Calculated properties

When an O atom (bonded to 2 In and 1 Zn; 3.31 Å from the defect) at an O vacancy (charge 0; the missing O was bonded to 3 In; nearest metals In at 1.8 Å, In at 2.3 Å, In at 2.3 Å, Ga at 3.6 Å and Zn at 3.6 Å) in reduced-density amorphous InGaZnO4 (ρ = 5.53 g cm⁻³) is calculated with HSE06 on r2SCAN geometries (remark: such values missed their lab check; a learned potential made the glass), the ¹⁷O QCC (C_Q) is 6.01 MHz.